Simulation summary

Cu_Si substitutional defect at the coincidence-site interface of tetragonal-phase WSi2(110) and N-terminated TiN(111), areal solute density 1/0.71 nm⁻², commensurate 4:9 surface cells, θ = 0.2°, ε(TiN) = 1.2%, 0.4% / r²SCAN (remark: this method missed its lab check; an idealized interface, with no sites tried inside the TiN; the fracture surfaces are metastable) / Rice-Wang change in the work of separation per solute atom (negative if embrittling) (solute on the WSi2 fracture surface) -0.18 eV / change in the work of separation per area (solute on the WSi2 fracture surface) -0.04 J/m²
bilayer of GaSe-type GaInSe2 (Se-Ga-In-Se from the bottom) in AbbA CaaC stacking, stacking written from the bottom layer up, anion sites capitalized / HSE06 on r²SCAN+rVV10 geometries (remark: not checked against measurements) / theoretical band gap 1.86 eV
amorphous SiO2 with a surface OH density of 4.1 nm⁻², etch step (*O)SiF3 + HF(g) + iPrOH(g) → *OH + CH3(CH(CH3)(OH))(g) + SiF4(g) (HF breaking the last Si-O back bond, with iPrOH as the proton's relay; once the site has reacted with 2 HF), four-coordinate Si site, Si-F = 1.56/1.57/1.57 Å and Si-O = 1.60 Å in the initial state, 1.60 Å bond dissociates, 1.45 nm² periodic cell / HSE06-D3(BJ)//r²SCAN+rVV10 (remark: not checked against measurements; one patch of a glass that a learned potential made; one site of one small amorphous model; the surface is metastable, as it has a lower form) / co-adsorption energy of both molecules before reaction (negative if bound) -1.29 eV / reaction energy (from the separated reactants to the separated products) -0.15 eV / reaction energy (from the separated reactants to the adsorbed products, before desorption) -0.75 eV / desorption energy of both gaseous products 0.60 eV
an adlayer of MeCp on Al-terminated D023-ZrAl3(110), 2.45 nm² cell / rev-vdW-DF2 (remark: not checked against measurements; lies above a mixture of thinner and denser layers in rev-vdW-DF2) / mean formation energy per adsorbate (3.3 per nm², against CH4(g) and H2(g)) 5.64 eV
regular near-interface Si-N bond for nitrided SiO2 on polar-face 4H-SiC, 0.3 Å into the amorphous SiO2 from interface 1, the Si face, (0001), of 4H-SiC against nitrided SiO2, total charge 0, reaction: Si-N + HF → Si-F + H-N / r²SCAN + transition-state theory with a kT/h prefactor (remark: one path at one site in one model; an end point may not be fully relaxed; more than one step, with one saddle converged; not checked against measurements) / log10 of the zero-point-corrected reverse rate per second (at 125 °C) 2.4 / log10 of the zero-point-corrected reverse rate per second (at 400 °C) 6.9
hydroxylated (111)-oriented slab of bixbyite In2O3 with 3.4 bridged OH groups per nm², O atom (in C5H7O2; bonded to C, and to In of the surface; one of 2 alike) of reacted acetylacetone (enol) (split into C5H7O2 (on In) and H (on O)), adsorption density 0.56 nm⁻² / r²SCAN ΔSCF on r²SCAN+rVV10 geometries (remark: not checked against measurements; other products may be lower) / core-level O 1s binding-energy shift (relative to O bonded to C in gaseous Hacac) -1.34 eV / initial-state part of the O 1s shift (relative to O bonded to C in gaseous Hacac) 0.00 eV / final-state (screening) part of the O 1s shift (relative to O bonded to C in gaseous Hacac) -1.34 eV
a-Al2O3 on a-SiO2, O atom (bonded to 3 Al at 1.79 to 1.90 Å; 3.4 Å from the defect's centre; 3.8 Å into the amorphous Al2O3 from the other interface) at an O vacancy (charge +2; 4.4 Å into the amorphous Al2O3 from the interface) in a stack / r²SCAN ΔSCF on HSE06 geometries (remark: atoms' shifts narrowly missed their lab check; one small model of the interface; includes a wider rearrangement of the stack) / core-level O 1s binding-energy shift (relative to the same atom without the defect) 1.10 eV
the reaction HCHO* → HCO* + H* on Ru(0001) precovered with 0.6 cymene per nm², 1.59 nm² cell, cymene: p-cymene / RPBE//rev-vdW-DF2 / activation barrier from the adsorbed reactant 0.14 eV
Zn2SnO4 (P4122) with Ce on 3.12% of the Zn sites (7.7×10²⁰ cm⁻³), periodic array of neutral dopants, site beside 4 O, at the undoped r2SCAN lattice, no spin-orbit coupling / LAK on r²SCAN geometries (remark: not checked against measurements; the relaxation didn't fully converge) / magnetic moment per dopant 1 μB / magnetic moment on Ce 0.99 μB / magnetic moment on Ce's neighbors -0.03 μB
excess Ti atom in non-crystalline LaAlO3, charge state +3, EF at midgap, averaged over the lowest-energy site of each cell / r²SCAN (remark: not checked against measurements; a learned potential made the glass) / solution energy (against bulk Ti) -3.01 eV / solution energy (against a free Ti atom) -7.66 eV
α-beryllium oxide, substitutional Nb on the Be site (NbBe) / r²SCAN / distance from the Nb atom to its nearest neighbour, O (charge +3) 1.84 Å / displacement of the Nb atom from the lattice site (charge +3) 0.18 Å / distance from the Nb atom to its nearest neighbour, O (charge +2) 1.85 Å / displacement of the Nb atom from the lattice site (charge +2) 0.23 Å / distance from the Nb atom to its nearest neighbour, O (charge +1) 1.95 Å / displacement of the Nb atom from the lattice site (charge +1) 0.24 Å
AlAs (F-43m) with Sn on 6.25% of the Al sites (1.4×10²¹ cm⁻³), periodic array of neutral dopants, at the undoped r2SCAN lattice, no spin-orbit coupling / LAK on r²SCAN geometries (remark: the same calculation in HSE06 missed its lab check; its carriers are neither clearly free nor bound) / theoretical change in the band gap on doping (between the host-like band edges) -0.028 eV